Crystal, Symmetry, System, Functional, Remark, Result
In2GaTe2S, P4mm, at 4 GPa, LDA, -, atomic volume 24.3 Å^3/atom
monoclinic HfWSe4, "P2/m, monoclinic", +0.75% biaxial strain in the (001) plane, r²SCAN+rVV10, -, atomic volume 22.7 Å^3/atom
Fe2PtAl3, P4/mmm, -, PBEsol, -, atomic volume 12.3 Å^3/atom
triclinic C6H22Br4N2Sn, "P-1, triclinic", at 2 GPa, HSE06+D3(BJ), doubtful, directionally averaged hole effective mass (harmonic mean) 2.296 mₑ
tetragonal In2AlP2As, "I4/mmm, tetragonal", -, optB88-vdW, doubtful: it includes the strain energy of another functional's geometry, formation enthalpy -0.08 eV atom⁻¹
FeGe2, I4/mcm, +1.5% uniaxial strain along [001], PET-OMat-S (machine-learned potential), -, atomic volume 14.7 Å^3/atom
SnPbSeTe, R3m, -, rVV10, -, atomic volume 32.1 Å^3/atom
cubic In2Sn, "Fm-3m, cubic", -, vdW-DF-cx, -, atomic volume 30.9 Å^3/atom